| compound | symmetry | case | theory | remark | result |
|---|---|---|---|---|---|
| SrZnAsF | - | slab model of the (100) surface, about 8 Å thick | HSEsol | - | calculated smallest direct gap 1.728 eV |
| monoclinic Al5P4Sb | Cm | (010) slab, 7.9 Å film | r²SCAN | - | calculated smallest direct gap 1.595 eV |
| MgCd2Te3 | Cmc21 | (110) surface, 9.0 Å film | HSE06 | - | calculated smallest direct gap 2.747 eV |
| Rb2TiBr4I2 | C2/m | (001) surface, 12.4 Å film | HSE06 | - | calculated smallest direct gap 2.413 eV |
| monoclinic W2Mo3S6Se4 | Cm | nanosheet, 2 layers | HSE06+D3(BJ) | - | calculated smallest direct gap 2.001 eV; hole mass (harmonic mean over directions) 1.029 m_e |
| rhombohedral NaHS | R3m | - | r²SCAN+D4 | - | calculated smallest direct gap 3.992 eV |
| monoclinic Ga2AlAs3 | C2 | (100) slab, 12.0 Å film | HSE06 | - | calculated smallest direct gap 1.622 eV |
| hexagonal CdZn2S2Se | P63mc | (10-10) slab, 10.3 Å film | HSE06 | - | calculated smallest direct gap 2.652 eV |
| rhombohedral CdAlSbSe | R3m | (11-20) slab, 10.8 Å film | HSE06 | - | calculated smallest direct gap 1.882 eV |
| tetragonal MgZn2Te3 | I-4m2 | (100) slab, 8.7 Å film | HISS | - | calculated smallest direct gap 3.169 eV |
| Hg3STe2 | Cmc21 | (100) surface, 6.7 Å film | HSE06 | - | calculated smallest direct gap 1.872 eV |
| monoclinic Zr2Sn2S7Se | Pm | nanosheet, 2 layers | HSE12 | - | calculated smallest direct gap 1.371 eV |
| rhombohedral In5N4P | R3m | (11-20) slab, 7.2 Å film | HSE06 | - | calculated smallest direct gap 0.958 eV |
| hexagonal AlSe | P63mc | nanosheet, 4 layers | HSE06@PBE | - | calculated smallest direct gap 3.086 eV |
| KCuTe | P-6m2 | (11-20) surface, 6.6 Å film | HSE06 | - | calculated smallest direct gap 2.410 eV |
| orthorhombic HfSn2GeO8 | Immm | (001) slab, 10.0 Å film | mBEEF | - | calculated smallest direct gap 1.451 eV |
| orthorhombic CsBr3 | Pnma | (010) slab, 13.1 Å film | LDA | - | calculated smallest direct gap 2.251 eV |
| CdHg4Se2Te3 | R3m | (11-20) surface, 6.8 Å film | HSE06 | - | calculated smallest direct gap 1.483 eV |
| rhombohedral SnZrBr6 | R-3 | (11-20) slab, 10.2 Å film | HSE06 | - | calculated smallest direct gap 2.917 eV |
| PbSn4SeTe4 | I4/mmm | (100) surface, 4.4 Å film | GGA-PBEsol | - | calculated smallest direct gap 0.943 eV |
| trigonal Nb3VN4 | P3m1 | (11-20) slab, 6.2 Å film | HSE12+SOC | - | calculated smallest direct gap 0.729 eV |
| CsLiPbSe2 | - | slab model of the (001) surface, about 10 Å thick (on the ordered crystal's own axes), with Tl for the outermost Cs | HSE12 | - | calculated smallest direct gap 1.882 eV |
| Li2PdBr6 | P-31m | sheet, 1 layer | HSEsol | - | calculated smallest direct gap 2.375 eV |
| HfSe3 | P21/m | - | rVV10 | doubtful: the gap is so narrow that the bands may be crossed or inverted | calculated smallest direct gap 0.434 eV |